crystal, symmetry, functional, E_form [eV/atom]
ZnMn3O4, P63mc, r2SCAN+U, -1.89
MgO4H2, P-1, r²SCAN, -1.04
Na5Mn5P4N, Pmmn, r²SCAN, -0.61
Ta5RuB4, Pmm2, GGA-PBE, -0.69
RhSbAs, P213, GGA-PBE, -0.35
SiH3(OH), Cc, r2SCAN+D4, -0.59
Hf2AlH, I4/mcm, r²SCAN, -0.51
BaPbCo2O6, P312, r2SCAN+U, -1.56